Relaxed structures from a DFT study of these cases:
- an inhibitor layer of benzaldehyde (bound by benzaldehyde → benzaldehyde*) on bare TiN(100)
- a full inhibitor layer of benzaldehyde (bound by benzaldehyde → benzaldehyde*) on bare TiN(100)

They can include metastable forms and reference structures, such as a clean host or a free molecule. Learned potentials proposed many of the starting structures, and made any amorphous part.

A slab (C49H42N80O7Ti80, net moment 1.7 μB), relaxed in r2SCAN+rVV10 with the first 80 atoms held:
258
Lattice="13.3585 0 0 0 13.3585 0 0 0 27.5" pbc="T T F"
N 0 0 6
N 6.679 0 6
Ti 4.676 0.668 6
Ti 11.355 0.668 6
N 2.672 1.336 6
N 9.351 1.336 6
Ti 0.668 2.004 6
Ti 7.347 2.004 6
N 5.343 2.672 6
N 12.023 2.672 6
Ti 3.34 3.34 6
Ti 10.019 3.34 6
N 1.336 4.008 6
N 8.015 4.008 6
Ti 6.011 4.676 6
Ti 12.691 4.676 6
N 4.008 5.343 6
N 10.687 5.343 6
Ti 2.004 6.011 6
Ti 8.683 6.011 6
N 0 6.679 6
N 6.679 6.679 6
Ti 4.676 7.347 6
Ti 11.355 7.347 6
N 2.672 8.015 6
N 9.351 8.015 6
Ti 0.668 8.683 6
Ti 7.347 8.683 6
N 5.343 9.351 6
N 12.023 9.351 6
Ti 3.34 10.019 6
Ti 10.019 10.019 6
N 1.336 10.687 6
N 8.015 10.687 6
Ti 6.011 11.355 6
Ti 12.691 11.355 6
N 4.008 12.023 6
N 10.687 12.023 6
Ti 2.004 12.691 6
Ti 8.683 12.691 6
Ti 0 0 8.112
Ti 6.679 0 8.112
N 4.676 0.668 8.112
N 11.355 0.668 8.112
Ti 2.672 1.336 8.112
Ti 9.351 1.336 8.112
N 0.668 2.004 8.112
N 7.347 2.004 8.112
Ti 5.343 2.672 8.112
Ti 12.023 2.672 8.112
N 3.34 3.34 8.112
N 10.019 3.34 8.112
Ti 1.336 4.008 8.112
Ti 8.015 4.008 8.112
N 6.011 4.676 8.112
N 12.691 4.676 8.112
Ti 4.008 5.343 8.112
Ti 10.687 5.343 8.112
N 2.004 6.011 8.112
N 8.683 6.011 8.112
Ti 0 6.679 8.112
Ti 6.679 6.679 8.112
N 4.676 7.347 8.112
N 11.355 7.347 8.112
Ti 2.672 8.015 8.112
Ti 9.351 8.015 8.112
N 0.668 8.683 8.112
N 7.347 8.683 8.112
Ti 5.343 9.351 8.112
Ti 12.023 9.351 8.112
N 3.34 10.019 8.112
N 10.019 10.019 8.112
Ti 1.336 10.687 8.112
Ti 8.015 10.687 8.112
N 6.011 11.355 8.112
N 12.691 11.355 8.112
Ti 4.008 12.023 8.112
Ti 10.687 12.023 8.112
N 2.004 12.691 8.112
N 8.683 12.691 8.112
N -0.001 0.002 10.244
Ti 4.66 0.681 10.204
Ti 11.338 0.681 10.243
Ti 0.664 2.001 10.228
Ti 7.347 2.024 10.231
Ti 3.359 3.317 10.207
N 1.333 4.006 10.239
Ti 6.032 4.655 10.228
Ti 12.659 4.671 10.227
N 4.009 5.338 10.236
Ti 1.988 6.016 10.223
Ti 8.694 6 10.24
N 6.682 6.668 10.244
N 13.348 6.681 10.244
Ti 4.68 7.348 10.214
Ti 11.336 7.337 10.24
N 2.67 8.014 10.233
Ti 0.668 8.685 10.226
Ti 7.372 8.661 10.222
N 5.348 9.346 10.234
N 12.024 9.351 10.247
Ti 3.333 10.019 10.216
Ti 10.02 10.024 10.218
N 1.332 10.691 10.248
N 8.014 10.689 10.24
Ti 5.999 11.347 10.226
Ti 12.675 11.371 10.238
N 4.013 12.021 10.235
Ti 2.025 12.692 10.211
Ti 8.724 12.701 10.231
N 6.685 13.357 10.233
N 2.669 1.337 10.259
N 9.345 1.341 10.271
N 5.347 2.669 10.267
N 12.019 2.669 10.263
Ti 10.014 3.334 10.265
N 8.02 4.008 10.285
N 10.682 5.34 10.275
N 9.353 8.013 10.266
N 10.694 12.026 10.259
N 4.687 0.638 12.233
Ti 1.336 4.012 12.213
Ti 4.002 5.348 12.217
Ti 2.668 8.01 12.23
Ti 5.334 9.347 12.224
Ti 12.041 9.364 12.238
Ti 8 10.681 12.236
Ti 0.021 13.347 12.241
Ti 6.671 13.331 12.207
N 11.36 0.658 12.344
N 7.315 1.993 12.313
N 3.326 3.379 12.268
N 5.977 4.666 12.332
N 12.713 4.685 12.31
N 8.676 6.027 12.312
Ti 0.011 6.699 12.275
Ti 6.652 6.696 12.275
N 4.659 7.343 12.334
N 11.368 7.374 12.341
N 7.325 8.69 12.316
N 3.348 9.995 12.333
N 10.028 10.027 12.299
Ti 1.359 10.691 12.276
Ti 4.007 12.014 12.293
N 2.009 12.679 12.286
N 8.654 12.67 12.335
Ti 2.667 1.314 12.377
Ti 9.34 1.322 12.431
N 0.692 2.003 12.362
Ti 12.041 2.658 12.395
N 10.023 3.34 12.364
Ti 10.701 5.341 12.434
N 2.008 6.005 12.379
Ti 9.361 8.026 12.427
N 0.674 8.692 12.376
N 6.013 11.345 12.38
N 12.721 11.355 12.357
Ti 10.688 12.019 12.426
Ti 5.328 2.657 12.489
Ti 8.011 4.022 12.481
O 4.871 2.33 14.338
O 9.093 1.234 14.414
O 12.17 2.76 14.422
O 7.842 4.08 14.407
O 10.725 5.495 14.389
O 9.171 8.317 14.39
O 10.789 12.003 14.417
H 7.06 1.027 14.546
H 13.277 5.644 14.458
H 7.551 6.745 14.452
H 9.041 10.366 14.487
C 3.6 1.918 14.557
H 11.766 0.383 14.847
H 2.897 2.709 14.84
H 6.173 8.761 14.778
C 4.101 12.82 14.815
H 5.171 12.992 14.807
C 3.212 0.598 14.866
C 6.561 6.661 14.9
H 4.32 10.705 14.944
C 3.613 11.529 14.924
H 2.069 6.744 15.05
C 8.819 9.41 14.983
C 8.016 1.088 15.086
H 10.278 3.145 15.079
C 13.295 6.546 15.07
C 2.236 11.275 15.066
C 1.844 0.31 15.189
C 5.818 7.808 15.163
H 1.872 10.262 15.198
C 11.37 12.795 15.233
C 11.348 3.169 15.295
C 6.931 4.236 15.315
C 10.847 6.347 15.337
C 1.387 12.371 15.281
H 1.161 1.14 15.352
C 6.198 5.427 15.505
C 1.137 7.12 15.46
H 0.352 12.184 15.532
C 12.077 6.971 15.659
H 6.688 3.376 15.936
H 9.966 6.585 15.927
C 4.69 7.766 15.968
H 7.945 11.622 16.107
H 0.517 3.333 16.247
H 4.143 8.676 16.182
C 5.055 5.406 16.345
C 8.268 9.494 16.293
C 1.152 8.142 16.406
H 5.765 1.002 16.48
C 7.922 1.13 16.508
C 11.775 3.67 16.567
C 4.319 6.549 16.565
C 12.112 8.015 16.606
H 10.531 10.624 16.588
C 11.537 12.518 16.622
H 2.089 8.578 16.727
H 4.771 4.467 16.809
H 8.435 7.405 16.819
C 7.835 10.758 16.757
H 10.028 1.337 16.885
C 13.133 3.732 16.929
H 12.626 0.99 16.982
C 13.311 8.597 16.964
C 6.644 1.084 17.11
H 9.764 4.167 17.149
H 11.18 8.348 17.052
H 3.449 6.511 17.212
C 8.14 8.387 17.162
C 11.036 11.345 17.214
C 9.049 1.283 17.337
C 12.227 0.087 17.432
C 10.81 4.214 17.433
H 13.323 9.405 17.687
C 7.298 10.905 18.02
C 0.149 4.317 18.122
H 1.198 4.369 18.392
C 7.608 8.547 18.428
H 6.98 11.885 18.352
C 6.51 1.185 18.481
C 11.194 4.799 18.629
C 11.183 11.13 18.572
C 8.906 1.366 18.709
C 12.383 13.216 18.784
H 5.522 1.157 18.927
C 7.18 9.8 18.866
C 12.541 4.857 18.975
H 10.768 10.233 19.02
H 7.51 7.684 19.077
C 7.639 1.321 19.292
H 9.789 1.474 19.33
H 10.446 5.221 19.289
H 12.914 0.581 19.393
C 11.854 12.061 19.366
H 12.842 5.325 19.904
H 6.759 9.916 19.857
H 7.531 1.395 20.368
H 11.965 11.889 20.429

A slab (C56H48N80O8Ti80), relaxed in r2SCAN+rVV10 with the first 80 atoms held:
272
Lattice="13.3585 0 0 0 13.3585 0 0 0 27.5" pbc="T T F"
N 0 0 6
N 6.679 0 6
Ti 4.676 0.668 6
Ti 11.355 0.668 6
N 2.672 1.336 6
N 9.351 1.336 6
Ti 0.668 2.004 6
Ti 7.347 2.004 6
N 5.343 2.672 6
N 12.023 2.672 6
Ti 3.34 3.34 6
Ti 10.019 3.34 6
N 1.336 4.008 6
N 8.015 4.008 6
Ti 6.011 4.676 6
Ti 12.691 4.676 6
N 4.008 5.343 6
N 10.687 5.343 6
Ti 2.004 6.011 6
Ti 8.683 6.011 6
N 0 6.679 6
N 6.679 6.679 6
Ti 4.676 7.347 6
Ti 11.355 7.347 6
N 2.672 8.015 6
N 9.351 8.015 6
Ti 0.668 8.683 6
Ti 7.347 8.683 6
N 5.343 9.351 6
N 12.023 9.351 6
Ti 3.34 10.019 6
Ti 10.019 10.019 6
N 1.336 10.687 6
N 8.015 10.687 6
Ti 6.011 11.355 6
Ti 12.691 11.355 6
N 4.008 12.023 6
N 10.687 12.023 6
Ti 2.004 12.691 6
Ti 8.683 12.691 6
Ti 0 0 8.112
Ti 6.679 0 8.112
N 4.676 0.668 8.112
N 11.355 0.668 8.112
Ti 2.672 1.336 8.112
Ti 9.351 1.336 8.112
N 0.668 2.004 8.112
N 7.347 2.004 8.112
Ti 5.343 2.672 8.112
Ti 12.023 2.672 8.112
N 3.34 3.34 8.112
N 10.019 3.34 8.112
Ti 1.336 4.008 8.112
Ti 8.015 4.008 8.112
N 6.011 4.676 8.112
N 12.691 4.676 8.112
Ti 4.008 5.343 8.112
Ti 10.687 5.343 8.112
N 2.004 6.011 8.112
N 8.683 6.011 8.112
Ti 0 6.679 8.112
Ti 6.679 6.679 8.112
N 4.676 7.347 8.112
N 11.355 7.347 8.112
Ti 2.672 8.015 8.112
Ti 9.351 8.015 8.112
N 0.668 8.683 8.112
N 7.347 8.683 8.112
Ti 5.343 9.351 8.112
Ti 12.023 9.351 8.112
N 3.34 10.019 8.112
N 10.019 10.019 8.112
Ti 1.336 10.687 8.112
Ti 8.015 10.687 8.112
N 6.011 11.355 8.112
N 12.691 11.355 8.112
Ti 4.008 12.023 8.112
Ti 10.687 12.023 8.112
N 2.004 12.691 8.112
N 8.683 12.691 8.112
N 0.001 0.004 10.249
N 6.68 0 10.233
Ti 4.693 0.693 10.214
Ti 11.393 0.695 10.224
N 2.668 1.333 10.246
N 9.354 1.341 10.241
Ti 0.644 2.001 10.226
Ti 7.335 2.048 10.21
Ti 3.363 3.334 10.216
Ti 10.021 3.364 10.238
N 1.336 4.004 10.238
Ti 12.657 4.645 10.21
Ti 6.027 4.65 10.225
N 4.018 5.348 10.241
Ti 2.008 6.009 10.223
Ti 8.701 5.988 10.232
N 13.353 6.679 10.234
Ti 11.32 7.326 10.225
Ti 4.681 7.373 10.222
N 2.671 8.014 10.237
Ti 0.679 8.712 10.213
Ti 7.36 8.681 10.249
N 12.02 9.349 10.241
Ti 3.334 10.015 10.229
Ti 10.009 10.001 10.213
N 8.015 10.685 10.236
Ti 6.005 11.319 10.205
Ti 12.707 11.373 10.23
N 4.004 12.031 10.241
N 10.689 12.028 10.243
Ti 1.972 12.681 10.231
Ti 8.676 12.69 10.232
N 5.343 2.675 10.265
N 12.016 2.671 10.277
N 8.022 4.013 10.278
N 10.687 5.342 10.279
N 6.685 6.673 10.253
N 9.344 8.004 10.264
N 5.344 9.348 10.263
N 1.339 10.692 10.253
Ti 2.692 1.333 12.231
Ti 9.358 1.316 12.219
Ti 1.343 4.004 12.229
Ti 3.994 5.338 12.224
Ti 0.007 6.691 12.203
Ti 6.673 6.692 12.236
Ti 2.677 8.012 12.233
Ti 12.02 9.353 12.217
Ti 8.009 10.685 12.229
Ti 4 12.019 12.22
Ti 10.675 12.02 12.221
Ti 6.675 13.352 12.218
N 4.674 0.653 12.335
N 11.333 0.666 12.346
N 0.684 2.014 12.332
N 7.356 1.987 12.25
N 10.011 3.327 12.312
N 6.004 4.696 12.336
N 12.719 4.681 12.27
N 8.669 5.985 12.339
N 11.388 7.354 12.331
N 0.656 8.674 12.339
N 7.334 8.685 12.337
N 3.337 10.022 12.315
N 10.022 10.032 12.343
N 12.668 11.348 12.348
N 6.011 11.377 12.327
N 2.031 12.703 12.345
Ti 0.002 0.019 12.385
N 3.34 3.345 12.367
N 2.005 6.017 12.375
N 4.672 7.337 12.353
Ti 9.36 8.015 12.425
Ti 1.335 10.696 12.399
N 8.679 12.693 12.4
Ti 5.335 2.686 12.49
Ti 5.324 9.361 12.458
Ti 12.018 2.679 12.598
Ti 8.009 3.998 12.578
Ti 10.714 5.341 12.564
H 0.557 4.872 14.27
H 6.585 0.756 14.447
H 8.563 1.656 14.443
O 5.563 2.54 14.351
O 11.997 2.822 14.405
O 7.961 3.618 14.429
O 10.92 5.324 14.374
O 9.267 8.011 14.359
O 5.344 9.481 14.397
O 1.509 10.558 14.39
O 0.02 13.319 14.406
H 5.362 7.017 14.713
H 1.211 8.565 14.742
H 12.291 11.672 14.888
C 6.441 1.721 15.004
C 7.945 2.373 15.031
H 9.347 10.409 14.979
H 2.802 5.582 15.089
C 1.628 9.513 15.113
C 12.914 12.508 15.241
C 0.908 4.579 15.257
H 12.118 7.157 15.408
C 12.001 3.482 15.621
C 10.97 4.698 15.6
C 9.102 7.825 15.592
C 5.579 9.505 15.641
C 2.142 5.006 15.732
H 9.989 4.246 15.795
C 5.587 7.048 15.775
H 10.036 0.899 15.892
H 5.654 4.927 16.004
H 8.895 6.812 15.954
C 9.27 10.237 16.049
C 0.026 3.875 16.074
H 5.7 10.475 16.135
C 5.908 1.303 16.354
C 8.545 2.347 16.414
H 11.606 2.805 16.388
C 11.951 6.871 16.443
C 5.702 8.31 16.403
C 2.226 9.511 16.399
H 2.855 11.577 16.37
H 1.054 0.985 16.534
H 4.494 2.903 16.487
C 5.723 5.887 16.509
C 9.164 8.911 16.516
H 7.149 12.91 16.47
H 9.369 12.305 16.586
C 13.182 12.578 16.645
C 9.578 1.46 16.703
C 11.309 5.663 16.711
H 1.754 7.432 16.737
C 9.287 11.288 16.945
C 6.413 0.164 16.98
C 4.926 2.05 16.997
C 2.504 4.748 17.049
C 2.821 10.665 16.955
H 12.009 10.82 17.071
C 0.642 0.228 17.19
H 7.241 3.836 17.216
C 2.194 8.325 17.166
H 12.854 8.635 17.265
C 8.017 3.121 17.447
C 0.407 3.611 17.387
H 3.45 5.11 17.431
C 12.353 7.699 17.483
C 12.648 11.59 17.492
C 5.959 8.363 17.785
C 1.629 4.053 17.875
C 5.939 5.956 17.89
C 9.113 8.678 17.901
C 10.046 1.303 18.006
H 13.086 3.068 18.035
C 11.052 5.314 18.035
H 10.856 0.609 18.208
C 4.508 1.701 18.275
H 10.543 4.382 18.25
H 9.057 7.656 18.259
H 6.08 9.329 18.262
C 3.299 10.636 18.253
C 9.221 11.049 18.318
C 5.999 13.175 18.257
C 0.912 0.233 18.545
H 6.008 5.045 18.475
C 6.061 7.196 18.517
C 2.676 8.308 18.454
C 8.467 2.961 18.747
H 3.731 11.535 18.677
H 6.413 12.292 18.733
H 3.75 2.299 18.769
C 12.123 7.331 18.803
C 9.148 9.737 18.79
C 12.929 11.603 18.845
C 5.052 0.595 18.918
H 1.895 3.865 18.91
H 1.548 1.007 18.96
C 9.474 2.041 19.035
H 2.633 7.392 19.032
C 3.227 9.468 19.01
H 9.241 11.884 19.009
C 11.462 6.138 19.077
C 0.384 12.602 19.378
H 8.036 3.559 19.543
H 12.515 10.833 19.487
H 6.242 7.244 19.585
H 12.449 7.976 19.611
H 4.73 0.331 19.918
H 9.116 9.545 19.857
H 3.602 9.457 20.027
H 9.824 1.917 20.054
H 11.265 5.847 20.103
H 0.611 12.608 20.437

A slab (C56H48N80O8Ti80, net moment 1.1 μB), relaxed in r2SCAN+rVV10 with the first 80 atoms held:
272
Lattice="13.3585 0 0 0 13.3585 0 0 0 27.5" pbc="T T F"
N 0 0 6
N 6.679 0 6
Ti 4.676 0.668 6
Ti 11.355 0.668 6
N 2.672 1.336 6
N 9.351 1.336 6
Ti 0.668 2.004 6
Ti 7.347 2.004 6
N 5.343 2.672 6
N 12.023 2.672 6
Ti 3.34 3.34 6
Ti 10.019 3.34 6
N 1.336 4.008 6
N 8.015 4.008 6
Ti 6.011 4.676 6
Ti 12.691 4.676 6
N 4.008 5.343 6
N 10.687 5.343 6
Ti 2.004 6.011 6
Ti 8.683 6.011 6
N 0 6.679 6
N 6.679 6.679 6
Ti 4.676 7.347 6
Ti 11.355 7.347 6
N 2.672 8.015 6
N 9.351 8.015 6
Ti 0.668 8.683 6
Ti 7.347 8.683 6
N 5.343 9.351 6
N 12.023 9.351 6
Ti 3.34 10.019 6
Ti 10.019 10.019 6
N 1.336 10.687 6
N 8.015 10.687 6
Ti 6.011 11.355 6
Ti 12.691 11.355 6
N 4.008 12.023 6
N 10.687 12.023 6
Ti 2.004 12.691 6
Ti 8.683 12.691 6
Ti 0 0 8.112
Ti 6.679 0 8.112
N 4.676 0.668 8.112
N 11.355 0.668 8.112
Ti 2.672 1.336 8.112
Ti 9.351 1.336 8.112
N 0.668 2.004 8.112
N 7.347 2.004 8.112
Ti 5.343 2.672 8.112
Ti 12.023 2.672 8.112
N 3.34 3.34 8.112
N 10.019 3.34 8.112
Ti 1.336 4.008 8.112
Ti 8.015 4.008 8.112
N 6.011 4.676 8.112
N 12.691 4.676 8.112
Ti 4.008 5.343 8.112
Ti 10.687 5.343 8.112
N 2.004 6.011 8.112
N 8.683 6.011 8.112
Ti 0 6.679 8.112
Ti 6.679 6.679 8.112
N 4.676 7.347 8.112
N 11.355 7.347 8.112
Ti 2.672 8.015 8.112
Ti 9.351 8.015 8.112
N 0.668 8.683 8.112
N 7.347 8.683 8.112
Ti 5.343 9.351 8.112
Ti 12.023 9.351 8.112
N 3.34 10.019 8.112
N 10.019 10.019 8.112
Ti 1.336 10.687 8.112
Ti 8.015 10.687 8.112
N 6.011 11.355 8.112
N 12.691 11.355 8.112
Ti 4.008 12.023 8.112
Ti 10.687 12.023 8.112
N 2.004 12.691 8.112
N 8.683 12.691 8.112
N 6.679 -0.001 10.234
Ti 4.693 0.693 10.215
Ti 11.393 0.697 10.223
N 2.667 1.332 10.246
N 9.354 1.341 10.241
Ti 0.644 2.001 10.227
Ti 7.334 2.048 10.209
Ti 3.362 3.333 10.217
Ti 10.02 3.362 10.237
N 1.336 4.003 10.238
Ti 6.025 4.648 10.223
Ti 12.657 4.644 10.21
N 4.018 5.35 10.241
Ti 2.008 6.008 10.225
Ti 8.702 5.992 10.232
N 6.685 6.672 10.249
N 13.354 6.68 10.235
Ti 11.323 7.326 10.217
Ti 4.683 7.377 10.22
N 2.671 8.014 10.236
Ti 0.68 8.716 10.214
Ti 7.358 8.683 10.239
N 12.02 9.35 10.239
Ti 3.336 10.015 10.226
Ti 10.008 9.997 10.213
N 8.015 10.686 10.235
Ti 6.003 11.316 10.205
Ti 12.707 11.375 10.227
N 4.004 12.031 10.242
N 10.689 12.028 10.244
Ti 1.971 12.678 10.229
Ti 8.676 12.691 10.232
N 0.001 0.004 10.253
N 5.342 2.675 10.264
N 12.016 2.671 10.277
N 8.022 4.014 10.278
N 10.686 5.342 10.277
N 9.345 8.005 10.272
N 5.344 9.348 10.267
N 1.339 10.692 10.26
Ti 2.692 1.334 12.232
Ti 9.356 1.315 12.22
N 7.354 1.986 12.25
Ti 1.343 4.005 12.23
Ti 3.992 5.337 12.224
Ti 0.012 6.69 12.203
Ti 6.671 6.69 12.229
Ti 2.677 8.016 12.23
Ti 12.019 9.352 12.215
Ti 8.011 10.688 12.227
Ti 4.001 12.016 12.22
Ti 10.674 12.023 12.221
Ti 6.676 13.353 12.219
N 4.674 0.652 12.336
N 11.332 0.667 12.344
N 0.683 2.014 12.333
N 10.009 3.326 12.31
N 6.004 4.698 12.334
N 12.718 4.682 12.268
N 8.667 5.986 12.337
N 4.673 7.338 12.346
N 11.385 7.355 12.324
N 0.657 8.674 12.339
N 7.335 8.684 12.321
N 3.342 10.02 12.309
N 10.022 10.031 12.342
N 12.666 11.349 12.342
N 6.012 11.374 12.329
N 2.03 12.702 12.345
Ti 0.003 0.018 12.399
N 3.339 3.345 12.366
N 2.006 6.019 12.375
Ti 1.331 10.696 12.434
N 8.678 12.693 12.4
Ti 5.333 2.687 12.49
Ti 9.357 8.014 12.469
Ti 5.335 9.362 12.509
Ti 12.017 2.68 12.606
Ti 8.009 3.997 12.581
Ti 10.713 5.342 12.557
O 5.56 2.548 14.345
H 0.549 4.873 14.257
H 8.544 1.647 14.44
O 12.001 2.839 14.409
O 7.959 3.614 14.427
O 10.901 5.318 14.362
O 9.248 8.006 14.358
O 5.357 9.448 14.398
O 1.471 10.557 14.385
O 13.35 13.32 14.401
H 6.564 0.757 14.468
H 5.426 6.962 14.68
H 1.249 8.557 14.8
H 12.235 11.689 14.898
C 6.428 1.73 15.014
C 7.936 2.368 15.033
H 9.315 10.401 14.986
H 2.776 5.639 15.082
C 1.601 9.535 15.159
C 12.851 12.532 15.248
C 0.893 4.613 15.255
H 12.068 7.174 15.357
C 11.995 3.502 15.626
C 10.953 4.709 15.597
C 9.026 7.819 15.598
C 2.115 5.072 15.732
C 5.518 9.444 15.67
H 9.975 4.251 15.793
C 5.591 6.982 15.754
H 10.021 0.875 15.877
H 5.714 4.86 15.944
H 8.813 6.805 15.945
C 0.012 3.92 16.08
C 9.193 10.231 16.052
H 5.563 10.406 16.187
C 5.881 1.338 16.365
C 8.547 2.338 16.41
H 11.606 2.821 16.392
C 11.902 6.908 16.396
C 5.626 8.236 16.406
H 2.635 11.715 16.386
H 0.92 1.069 16.53
H 4.483 2.957 16.467
C 5.726 5.81 16.471
C 9.05 8.906 16.516
C 2.125 9.619 16.476
H 7.096 12.929 16.514
H 9.309 12.298 16.585
C 9.575 1.443 16.691
C 11.278 5.697 16.69
C 13.073 12.646 16.655
H 1.756 7.532 16.886
C 9.194 11.284 16.945
C 6.364 0.2 17.01
C 4.901 2.105 16.989
C 2.618 10.829 17.011
C 2.465 4.856 17.06
H 11.915 10.882 17.099
C 0.499 0.325 17.196
H 7.266 3.842 17.222
H 12.77 8.707 17.177
C 2.12 8.468 17.294
C 8.036 3.118 17.446
C 0.38 3.698 17.405
H 3.403 5.239 17.441
C 12.281 7.77 17.417
C 12.526 11.675 17.515
C 5.788 8.265 17.804
C 1.591 4.171 17.894
C 5.865 5.855 17.862
C 8.934 8.682 17.9
C 10.054 1.286 17.99
C 11.02 5.376 18.02
H 13.057 3.167 18.06
H 10.859 0.585 18.188
C 4.463 1.774 18.267
H 10.525 4.441 18.256
H 8.843 7.663 18.259
H 5.823 9.223 18.31
C 3.039 10.883 18.327
C 9.071 11.053 18.316
C 5.931 13.228 18.285
H 5.932 4.936 18.434
C 5.892 7.087 18.519
C 0.723 0.377 18.558
C 2.539 8.536 18.606
H 3.706 2.385 18.744
C 8.497 2.959 18.743
C 12.047 7.432 18.744
H 3.398 11.822 18.729
C 8.951 9.744 18.786
H 6.326 12.343 18.773
C 4.988 0.669 18.927
H 1.847 4.015 18.937
C 12.759 11.736 18.876
H 1.333 1.174 18.969
C 9.499 2.031 19.022
C 11.407 6.235 19.043
H 9.083 11.89 19.005
C 2.994 9.746 19.134
H 2.516 7.643 19.221
C 0.18 12.766 19.404
H 8.078 3.563 19.54
H 12.356 8.104 19.537
H 12.335 10.981 19.528
H 6.003 7.121 19.597
H 4.652 0.419 19.927
H 8.87 9.556 19.851
H 9.859 1.905 20.037
H 11.207 5.967 20.075
H 3.319 9.8 20.167
H 0.37 12.809 20.47
